Calculated properties

Within r²SCAN+rVV10, the short-circuited Mo(110)/Pca2_1-Hf0.5Zr0.5O2(001)/Mo(110) heterostructure (8 cation planes thick, ordered alloy, bcc Mo strained to fit the film, single domain, polarization counted from cubic fluorite, with Si in place of all the outermost cations at its top interface, polarized toward the top interface, at the interface that the polarization points toward) (remark: not checked against measurements; an interface reacted; the film reconstructed here) is found to have an areal density of contacts from the film's O to the electrode's Mo of 17.7 per nm², a shortest length of contacts from the film's O to the electrode's Mo of 1.99 Å, a mean length of contacts from the film's O to the electrode's Mo of 2.17 Å, an areal density of contacts from the film's Si to the electrode's Mo of 16.4 per nm², a shortest length of contacts from the film's Si to the electrode's Mo of 2.39 Å and a mean length of contacts from the film's Si to the electrode's Mo of 2.77 Å.